Computed values

According to r2SCAN + SOC, Pd2Be in I4/mmm, No. 139 (remark: not checked against measurements) has an electron-phonon coupling constant λ of 0.168, a transport electron-phonon coupling constant λ_tr (along a) of 0.150, a transport electron-phonon coupling constant λ_tr (along c) of 0.186 and a logarithmic average phonon energy ω_log of 20.1 meV. According to r2SCAN+rVV10, isolated Ta atom on substrate-free 1T-TiS2 single layer with a cross-layer S vacancy pair on nearest-neighbour top and bottom sites (remark: not checked against measurements; the empty opening is metastable; a trap on the path costs more to leave; assumes that the spin changes freely) has a barrier to pass through the sheet from where it lands of 1.10 eV. At the LAK on r2SCAN geometries level, an O atom (bonded to 2 In and 1 Zn; to 2 In and 2 Zn without the defect; 2.92 Å from the defect) at an O vacancy holding two H (charge 0; as two H on metals; the missing O was bonded to 3 In and 1 Zn; nearest metals In at 1.9 Å, In at 2.5 Å, In at 2.5 Å, Zn at 2.6 Å and In at 3.6 Å) in amorphous indium gallium zinc oxide with an atomic ratio of In:Ga:Zn = 5:1:3 (remark: such values missed their lab check; a learned potential made the glass) shows a quadrupole coupling C_Q of ¹⁷O of 4.55 MHz. According to PBEsol on HSE06 geometries, the phosphorus-hydrogen pair (P_Si–H_i) in beta-silicon nitride (charge +1, spin 1/2, about C1 symmetry, nucleus: N with 3 Si at 1.73 to 1.75 Å, 2.41 Å from the atom with the most spin) (remark: this charge is never the stable one) has an isotropic ¹⁴N hyperfine coupling a of 4.60 MHz, an axial ¹⁴N hyperfine coupling b (A∥ = a + 2b) of 3.06 MHz, a quadrupole coupling eQVzz/h of ¹⁴N of -2.13 MHz and a net spin on the atom (in its Voronoi cell) of 0.053 electrons. According to ωB97M-V/SMD//B3LYP-D4, the reaction in which aqueous peracetic acid oxidizes the silicon–hydrogen bond of the Si(GeH3)2(SiH3)-H cluster model for SiGe (3 further explicit waters, etchant at 1 mol/L, one-step oxidation) (remark: this method missed its lab check) has a Gibbs energy of the reactant complex relative to the separated reactants (25 °C) of 22.0 kJ/mol and a Gibbs energy of the product complex relative to the separated reactants (25 °C) of -381.3 kJ/mol. According to rev-vdW-DF2//r2SCAN+rVV10, the reaction Si(nPr)(OMe)3 → Si(nPr)(OMe)2* + OMe* (opening one of the surface's Si-Si bonds; Si(nPr)(OMe)3 = trimethoxy(propyl)silane) on 2×1-reconstructed Si(100) with both atoms of each dimer terminated by one H apiece (1.18 nm² cell) (remark: not checked against measurements) has a reaction energy (from the separated reactants to the adsorbed products) of 0.01 eV. According to r²SCAN, interstitial O in amorphous In-Ga-Zn oxide (In:Ga:Zn = 4:1:1) (at a site where it rests at charge 0 as a peroxide ion, with O bonded to In at 2.22 Å, In at 2.30 Å, In at 2.30 Å, and O bonded to In at 2.16 Å, In at 2.17 Å, Fermi level at the conduction band minimum, against ½O2) (remark: a learned potential made the glass; not checked against measurements, and a related check on crystals missed; one site in one model; includes a lasting rearrangement of the glass) has a formation energy (charge 0) of 0.36 eV and a formation energy (charge -2) of -0.35 eV. At the HSE06 level, Ga-doped polar orthorhombic HfO2 (Pca2₁) with Ga on 18.8% of cation sites and charge-compensating vacancies on 4.69% of O sites (stress-free, one quasi-random Hf26Ga6O61 cell, single domain, axis 1 the long one and 3 along the polarization as counted from fluorite) (remark: not checked against measurements) shows a piezoelectric constant d33 of -3.9 pm/V, a piezoelectric constant d31 of -5.2 pm/V, a piezoelectric constant d32 of -0.7 pm/V, a piezoelectric constant d15 of -6.1 pm/V, a piezoelectric constant d24 of 3.0 pm/V and a piezoelectric constant d33,f of a clamped film (along c) of -5.06 pm/V. At the optB88-vdW//rev-vdW-DF2 level, the surface reaction SiH3Br_ads → SiH3_ads + Br_ads on single-crystal Mo(110) (remark: the same calculation in rev-vdW-DF2 missed its lab check; it probably has a faster way to split; no saddle, as the path falls straight to the products) shows an energy of the proposed path's top above the adsorbed reactant of 0.04 eV and an energy of the proposed path's top relative to the gas-phase reactant of -2.33 eV. At the PBEsol on r2SCAN+rVV10 geometries level, the (11-20)-plane 180° domain wall of wz-Al0.917Lu0.083N (the armchair inversion boundary, one random arrangement of 240 sites) (remark: not checked against measurements) shows a wall energy of 253 mJ/m² and a mean barrier for the wall to move one step, held flat of 254 mJ/m². According to ωB97M-V/C-PCM//B3LYP-D4, the wet-etch step in which aqueous OH⁻ breaks the Ga-As bond of the GaAs cluster model Ga(OH)2(H2O)-AsH2 (2 further explicit waters, etchant at 1 mol/L, hydrolysis) (remark: this method missed its lab check; the change with temperature is unreliable; the metal has fewer neighbors than in many solids, so may react far more easily than its film; the metal may hold too few waters; ωB97M-V's barriers on metals are below measured ones) has a log10 of the Eyring rate per bond in s⁻¹ (80 °C, 1 mol/L of etchant) of -0.2. According to detailed balance with unit sticking on optB88-vdW//rev-vdW-DF2, CH3OH adsorbed on Si-terminated C49-TiSi2(021) (axes a < c < b) (remark: the same calculation in rev-vdW-DF2 missed its lab check on binding energies) has a log10 of the desorption rate constant in s⁻¹ (200 °C) of 11.0, a log10 of the desorption rate constant in s⁻¹ (300 °C) of 11.7 and a log10 of the desorption rate constant in s⁻¹ (400 °C) of 12.3.